A surface W atom (bonded to 10 W, and to O and C of the adsorbate; level with the adsorbate-free surface's top heavy atom; one of 2 alike) beside reacted tricarbonyl(2,3-dimethylbutadiene)ruthenium (split into C8H10O2Ru (on W) and CO (on W)) on clean (110) surface of tungsten (coverage 0.88 per nm²) was studied in RPBE ΔSCF on r2SCAN+rVV10 geometries (remark: its lab check passed, but had no case like this; other products may be lower), where its tungsten 4f7/2 electron binding energy below the Fermi level after calibration against a single experimental peak equals 31.52 eV and its W 4f7/2 CLS relative to the substrate component equals 0.13 eV.